DFT results

Formula  Space group  Functional  v_t (polycrystal) [km/s]  θ_D from the mean sound velocity [K]
Yb4SeS3  Pm-3m  PET-OMat-S (machine-learned potential)  1.967  240.2